Simulation summary

Formula  System  Method  Remark  Isotropic ⁶⁷Zn hyperfine coupling a [MHz]  Axial ⁶⁷Zn hyperfine coupling b (A∥ = a + 2b) [MHz]
B4 ZnO  vacancy–silicon defect pair (v$_\text{Zn}$–Si$_\text{Zn}$), charge +2, spin 1, about Cs symmetry, nucleus: Zn with 4 O at 1.94 to 2.00 Å, 2.0 Å from the atom with the most spin, mean of 2 alike, the lower in isotropic coupling's size of 2 such  r²SCAN on HSE06 geometries  the isotropic part lacks core polarization  -10.4  -1.18